{"compound": "Sn4CdTe5 (110) surface", "space_group": "I4", "system": "thickness t = 13.9 Å", "method": "HSE12s", "remark": "doubtful: this k-mesh is coarse for a metal", "electron affinity [eV]": 4.11}
{"compound": "In5GaAsSb5", "space_group": "P3m1", "method": "DFT (r2SCAN)", "computed highest occupied to lowest unoccupied eigenvalue gap [eV]": 0.000}
{"compound": "Sn8La2Mg", "space_group": "P4/mmm", "method": "DFT (r2SCAN)", "lattice constant a [angstrom]": 4.730, "lattice parameter c [angstrom]": 13.63}
{"compound": "ScV2", "space_group": "I4/mmm", "method": "DFT (PBEsol)", "remark": "without LO-TO splitting", "highest-frequency Γ mode without LO–TO splitting [cm^-1]": 281}
{"compound": "PdCo3 (100) surface", "space_group": "I4/mmm", "system": "thickness t = 7.2 Å", "method": "TM", "work function Φ [eV]": 4.66}
{"compound": "NaIBr2", "space_group": "P63/mmc", "system": "(11-20) surface, 4.6 Å film", "method": "DFT (PBEsol)", "electron affinity [eV]": 4.48}
{"compound": "PtCaGe (100) surface", "space_group": "Imm2", "system": "thickness t = 4.3 Å", "method": "SCAN+rVV10", "average DOS within approximately ±0.2 eV of the Fermi level [states/eV per atom]": 0.333}
{"compound": "Ca3YZr2N6", "space_group": "C2/m", "system": "(010) surface, 15.1 Å film", "method": "DFT (LDA)", "work function Φ [eV]": 3.65}